* Cs2I6LiSb (space group Fm-3m, cubic), under biaxial strain of +0.75% in the (001) plane: PBE+D4 (remark: doubtful) hole conductivity effective mass (directional harmonic mean) 0.906 m_e
* Al8Te3Se3S2 (space group Pm): r2SCAN+D3(BJ) hole conductivity effective mass (directional harmonic mean) 0.339 m_e
* HfO8TiZr2 (space group C222, orthorhombic), under biaxial strain of +3% in the (001) plane, other dimensions fixed: LAK (remark: doubtful) hole conductivity effective mass (directional harmonic mean) 3.602 m_e
* PtSe8Sn3 (space group C2/m, monoclinic), under biaxial strain of +0.5% in the (001) plane: rev-vdW-DF2 hole conductivity effective mass (directional harmonic mean) 0.301 m_e, strain-induced change in total energy 0.286 meV per atom, mean in-plane stress (negative in compression) 0.377 GPa